PBEsol + SOC run on tetragonal BaSc₂Sb₂O (P4/mmm, No. 123) finished: ħω_max = 54 meV
DFT-r2SCAN run on monoclinic Hf₂Zr₂C₃ (C2/m, No. 12) finished: ħω_max = 79 meV
DFT-r2SCAN run on tetragonal BaPtSi₃ (I4mm, No. 107) finished: ħω_max = 45 meV
PBEsol on HSE06 bands run on monoclinic ordered Ga₀.₂₅Al₀.₇₅N (Cm, No. 8), electron transport finished: ħω_max = 110 meV